osmium (Os) in No. 194, Se substituting for Os at the I2 intrinsic stacking fault on (0001)
functional: r²SCAN
remark: this method missed its lab check; the reference site may not be converged
Δγ per 1% of sites (dilute random solution estimate): -52.8 mJ/m²